| Formula | Case | Method | Remark | Adsorbate binding energy Eb (more negative = stronger binding) [eV] |
|---|---|---|---|---|
| SiCl4 adsorbed on CH3-terminated Si(111), with one CH3 on each top Si atom | undissociated, 0.87 molecules/nm² | HSE06-D3//r2SCAN+rVV10 | not checked against measurements | -0.37 |